First-principles data

| Compound | Symmetry | Functional | Theoretical direct band gap [eV] |
|---|---|---|---|
| PdSeBr | C2/m | GW (G0W0 from HSE06) | 2.574 |